compound; system; theory; remark; avg. effective CN of Sm; average bond length around samarium [Å]; average Bader effective charge of Sm [e]; minimum Sm–Sm separation [Å]; shortest Sm–V_O distance [Å]; average change in the vectors between bonded atoms far from any dopant [Å]
isolated slab with 6 metal-atom layers built from bulk ferroelectric Pca21 ZrO2 in the (001) orientation; c polar, 53 Å² 1×2 cell, 2 × (OH⁻ on the P+ surface, H⁺ on the P− surface), 2 Sm replacing Zr in the outermost cation layer at P−, 1 oxygen vacancy per cell; r2SCAN+rVV10; not checked against measurements; 5.35; 2.295; 2.15; 5.20; 1.84; 0.01